Simulation summary

rSCAN run on Li3PSe3S (space group Cm) finished: calculated E_gap = 2.43 eV
r²SCAN+rVV10 run on TaW4 (space group R-3m) finished: calculated E_gap = 0.00 eV
HSE06+D3(BJ) run on Sc2SiGeSe6 (space group R3) finished: calculated E_gap = 1.87 eV
DFT-r2SCAN run on NiSe6Br2 (space group P-1) finished: calculated E_gap = 0.75 eV
TASK run on Al2In2PAsSb2 (space group Fmm2), -2% uniaxial strain along [100] finished: calculated E_gap = 0.83 eV
HISS run on ZrMgSi (space group P-6m2), on the lattice of ZrZnSi finished: calculated E_gap = 0.00 eV
DFT-HSE06 run on Pt4Ag (space group I4/m) finished: calculated E_gap = 0.00 eV
DFT-PBEsol run on In3GaP3Bi (space group Cm) finished: calculated E_gap = 0.00 eV